First-principles data

PBEsol run on GeSiN₂O in Cc, biaxial ε_∥ = -3%, (010) plane (remark: doubtful) finished: strain energy E_s = 19.33 meV/atom
PBEsol run on PbB₂GeO₆ in R-3, biaxial ε_∥ = +1.5%, (0001) plane finished: strain energy E_s = 3.918 meV/atom, average in-plane normal stress (+ tensile, − compressive) = 4.014 GPa